Q: What does r2SCAN give for SnO2:Ta (P42/mnm, 4.17% of the Sn sublattice, [Ta] = 1.1×10²¹ cm⁻³) (periodic array of neutral dopants, at the undoped r2SCAN lattice, no spin-orbit coupling) (remark: the same calculation in HSE06 missed its lab check)?
A: The optical bandgap increase with E_F raised rigidly in the undoped host bands to give the same electron count is 1.486 eV, the optical effective mass for the same electron doping modeled by a rigid Fermi-level shift in the undoped host is 0.405 mₑ and the unscreened free-carrier plasma energy from rigid filling of the undoped host's conduction bands to the same electron concentration is 1.98 eV.

Task: estimate the TASK on r2SCAN geometries result for InP (F-43m) with Mg on 1.56% of the In sites (3.1×10²⁰ cm⁻³) (periodic array of neutral dopants, at the undoped r2SCAN+rVV10 lattice, no spin-orbit coupling) (remark: the same calculation in HSE06 missed its lab check).
Answer: Burstein–Moss shift of the undoped host at the same hole concentration in the rigid-band approximation 0.213 eV, conductivity effective mass of the undoped host with the same number of holes in the rigid-band model 0.487 mₑ and ħω_p (unscreened, undoped host in the RBA, equal hole density) 0.932 eV

Task: estimate the LAK on r2SCAN geometries result for Be-doped InAs (F-43m, 2.8×10²⁰ cm⁻³, 1.56% of In sites substituted) (periodic array of neutral dopants, at the undoped r2SCAN+rVV10 lattice, no spin-orbit coupling) (remark: the same calculation in HSE06 missed its lab check).
Answer: Burstein–Moss shift of the undoped host at the same hole concentration in the rigid-band approximation 0.239 eV, conductivity effective mass of the undoped host with the same number of holes in the rigid-band model 0.482 mₑ and ħω_p (unscreened, undoped host in the RBA, equal hole density) 0.891 eV

Q: What does LAK on r2SCAN geometries give for gallium-doped germanium (Fd-3m) with a substitutional dopant concentration of 2.0×10²⁰ cm⁻³ (0.463 at.%) (periodic array of neutral dopants, at the undoped r2SCAN lattice, no spin-orbit coupling, conduction band edge taken at L) (remark: the same calculation in HSE06 missed its lab check)?
A: The Burstein–Moss shift of the undoped host at the same hole concentration in the rigid-band approximation is 0.282 eV, the conductivity effective mass of the undoped host with the same number of holes in the rigid-band model is 0.268 mₑ and the ħω_p (unscreened, undoped host in the RBA, equal hole density) is 1.02 eV.

Q: What does r2SCAN give for antimony-doped germanium (Fd-3m) with a substitutional dopant concentration of 8.1×10²⁰ cm⁻³ (1.85 at.%) (periodic array of neutral dopants, at the undoped r2SCAN lattice, no spin-orbit coupling, conduction band edge taken at L) (remark: the same calculation in HSE06 missed its lab check; the sampled k-points may miss some valleys)?
A: The upward shift of the absorption onset energy (pristine host, same electron density, uniform neutralising background) is 0.513 eV, the Drude effective mass of the pure host with as many conduction electrons on a homogeneous positive background is 0.176 mₑ and the unscreened plasma energy ħω_p of the undoped host at the same electron density in jellium is 2.52 eV.

Q: What does TASK on r2SCAN geometries give for S-doped InAs (F-43m, 6.6×10²⁰ cm⁻³, 3.7% of As sites substituted) (periodic array of neutral dopants, at the undoped r2SCAN+rVV10 lattice, no spin-orbit coupling) (remark: the same calculation in HSE06 missed its lab check)?
A: The optical bandgap increase with E_F raised rigidly in the undoped host bands to give the same electron count is 1.403 eV, the optical effective mass for the same electron doping modeled by a rigid Fermi-level shift in the undoped host is 0.264 mₑ and the unscreened free-carrier plasma energy from rigid filling of the undoped host's conduction bands to the same electron concentration is 1.85 eV.

Task: estimate the r2SCAN result for Te-doped InAs (F-43m, 2.8×10²⁰ cm⁻³, 1.56% of As sites substituted) (periodic array of neutral dopants, at the undoped r2SCAN+rVV10 lattice, no spin-orbit coupling) (remark: the same calculation in HSE06 missed its lab check; the sampled k-points may miss some valleys).
Answer: upward shift of the absorption onset energy (pristine host, same electron density, uniform neutralising background) 1.287 eV, Drude effective mass of the pure host with as many conduction electrons on a homogeneous positive background 0.233 mₑ and unscreened plasma energy ħω_p of the undoped host at the same electron density in jellium 1.28 eV

Q: What does LAK on r2SCAN geometries give for Zn-doped GaAs (F-43m, 8.1×10²⁰ cm⁻³, 3.7% of Ga sites substituted) (periodic array of neutral dopants, at the undoped r2SCAN lattice, no spin-orbit coupling) (remark: the same calculation in HSE06 missed its lab check)?
A: The increase in the optical gap ΔE_g,opt is 0.404 eV, the hole conductivity effective mass is 0.436 mₑ and the Drude plasma frequency is 1.60 eV.

Q: What does r2SCAN give for Al-substituted ZnO (P63mc, Zn-site dopant fraction 1.39%, dopant density 5.9×10²⁰ cm⁻³) (periodic array of neutral dopants, at the undoped r2SCAN lattice, no spin-orbit coupling) (remark: the same calculation in HSE06 missed its lab check)?
A: The optical bandgap increase with E_F raised rigidly in the undoped host bands to give the same electron count is 0.956 eV, the optical effective mass for the same electron doping modeled by a rigid Fermi-level shift in the undoped host is 0.395 mₑ and the unscreened free-carrier plasma energy from rigid filling of the undoped host's conduction bands to the same electron concentration is 1.43 eV.

Q: What does r2SCAN give for Si-doped GaAs (F-43m, 6.25% of As sites substituted, 1.4×10²¹ cm⁻³) (periodic array of neutral dopants, at the undoped r2SCAN lattice, no spin-orbit coupling) (remark: the same calculation in HSE06 missed its lab check)?
A: The Burstein–Moss shift of the undoped host at the same hole concentration in the rigid-band approximation is 0.641 eV, the conductivity effective mass of the undoped host with the same number of holes in the rigid-band model is 0.435 mₑ and the ħω_p (unscreened, undoped host in the RBA, equal hole density) is 2.09 eV.

Q: What does r2SCAN give for rhombohedral InGaZnO4 (R3m) with Zr substituting for 11.1% of the Zn (1.4×10²¹ dopants per cm³) (crystal with Ga and Zn in separate layers, periodic array of neutral dopants, at the undoped r2SCAN lattice, no spin-orbit coupling) (remark: the same calculation in HSE06 missed its lab check)?
A: The optical bandgap increase with E_F raised rigidly in the undoped host bands to give the same electron count is 1.882 eV, the optical effective mass for the same electron doping modeled by a rigid Fermi-level shift in the undoped host is 0.639 mₑ and the unscreened free-carrier plasma energy from rigid filling of the undoped host's conduction bands to the same electron concentration is 2.42 eV.

Task: estimate the TASK on r2SCAN geometries result for Se-doped InAs (F-43m, 5.6×10²⁰ cm⁻³, 3.12% of As sites substituted) (periodic array of neutral dopants, at the undoped r2SCAN+rVV10 lattice, no spin-orbit coupling) (remark: the same calculation in HSE06 missed its lab check).
Answer: optical bandgap increase with E_F raised rigidly in the undoped host bands to give the same electron count 1.381 eV, optical effective mass for the same electron doping modeled by a rigid Fermi-level shift in the undoped host 0.263 mₑ and unscreened free-carrier plasma energy from rigid filling of the undoped host's conduction bands to the same electron concentration 1.71 eV

Task: estimate the r2SCAN result for heavily thallium-doped germanium (Fd-3m, 3.12% of sites substituted, 1.4×10²¹ cm⁻³) (periodic neutral impurities, r2SCAN lattice of the undoped host, spin-orbit coupling neglected, conduction band minimum taken at the L point) (remark: the same calculation in HSE06 missed its lab check).
Answer: Burstein–Moss shift of the undoped host at the same hole concentration in the rigid-band approximation 0.923 eV, conductivity effective mass of the undoped host with the same number of holes in the rigid-band model 0.316 mₑ and ħω_p (unscreened, undoped host in the RBA, equal hole density) 2.44 eV

Task: estimate the LAK on r2SCAN geometries result for boron-doped germanium (Fd-3m) with a substitutional dopant concentration of 6.8×10²⁰ cm⁻³ (1.56 at.%) (periodic array of neutral dopants, at the undoped r2SCAN lattice, no spin-orbit coupling, conduction band edge taken at L) (remark: the same calculation in HSE06 missed its lab check).
Answer: increase in the optical gap ΔE_g,opt 0.550 eV, hole conductivity effective mass 0.300 mₑ and Drude plasma frequency 1.77 eV

Q: What does HSE06 on r2SCAN geometries give for Ge:In (Fd-3m, 3.12 at.% substitutional, N_In = 1.4×10²¹ cm⁻³) (periodic array of neutral dopants, at the undoped r2SCAN lattice, no spin-orbit coupling, conduction band edge taken at L) (remark: this method missed its lab check)?
A: The optical band gap widening (undoped host, same hole concentration, jellium background) is 0.869 eV, the Drude effective mass of the pure host with as many valence-band holes on a homogeneous negative background is 0.317 mₑ and the unscreened plasma energy of the pristine host with as many holes and a uniform compensating background charge is 2.44 eV.

Task: estimate the r2SCAN result for monoclinic β-Ga2O3 (C2/m) with 2.5% of the Ga atoms replaced by W (9.5×10²⁰ cm⁻³) (periodic array of neutral dopants, site beside 6 O, at the undoped r2SCAN lattice, no spin-orbit coupling) (remark: the same calculation in HSE06 missed its lab check; dopant states pin the Fermi level, so the carrier count is an estimate).
Answer: optical bandgap increase with E_F raised rigidly in the undoped host bands to give the same electron count 0.422 eV, optical effective mass for the same electron doping modeled by a rigid Fermi-level shift in the undoped host 0.321 mₑ and unscreened free-carrier plasma energy from rigid filling of the undoped host's conduction bands to the same electron concentration 0.905 eV